First-principles data

r2SCAN+rVV10 predicts that a hexagonal BeO(11-20)/rhombohedral Ga3PO7(11-20) junction has an ideal work of separation of 1.45 J/m2 and a potential step due to the interface dipole of 0.15 eV.
r2SCAN+rVV10 gives C2/m MgV2O6(001) on P3221 SiO2(01-11) an ideal work of separation of 1.30 J/m2 and a potential step due to the interface dipole of -0.82 eV.
r2SCAN+rVV10 predicts that a hexagonal NaO(10-10)/cubic C(110) junction has an ideal work of separation of 1.30 J/m2 and a potential step due to the interface dipole of -3.59 eV.
r2SCAN+rVV10 predicts that P-43m Cu3TaSe4(100) on I4/mmm SrO2(001) has an ideal work of separation of 0.37 J/m2.
r2SCAN+rVV10 predicts that an orthorhombic CoGe2(110)/tetragonal CdGeAs2(100) junction (remark: this method failed a lab check: work of separation) has an ideal work of separation of 1.92 J/m2.
r2SCAN+rVV10 gives Cu(111) on TiO2(100) (rutile structure) (remark: this method failed a lab check: a work of adhesion's change between two substrates) an ideal work of separation of 0.77 J/m2, an effective work of adhesion min(W_sep, 2γ_metal) of 0.77 J/m2 and an angle of contact of 126 degrees.
r2SCAN+rVV10 predicts that a hexagonal MnAs(10-10)/orthorhombic FeB(001) junction has an ideal work of separation of 1.85 J/m2, a d_min (film–substrate) of 2.02 Å and a CPD of 0.23 eV.
r2SCAN+rVV10 gives an orthorhombic antiperovskite Ba3GeO(010)/cubic Cu3NbS4(100) junction an ideal work of separation of 0.94 J/m2.
r2SCAN+rVV10 predicts that a rhombohedral LiNbO3(11-20)/tetragonal Ba2HfS4(101) junction has an ideal work of separation of 1.10 J/m2 and a potential step due to the interface dipole of 1.09 eV.
r2SCAN+rVV10 gives Pa-3 RuSe2(100) on Fdd2 Sr3P4(100) an ideal work of separation of 0.62 J/m2 and a potential step due to the interface dipole of 1.01 eV.
r2SCAN+rVV10 predicts that a hexagonal Sm(0001)/orthorhombic Zr2Se(010) junction has an ideal work of separation of 2.43 J/m2, a d_min (film–substrate) of 2.96 Å and a CPD of -0.43 eV.
r2SCAN+rVV10 predicts that F-43m GaSb(100) on F-43m AlSb(100), fit 2 has a work of separation W_sep of 1.90 J/m2.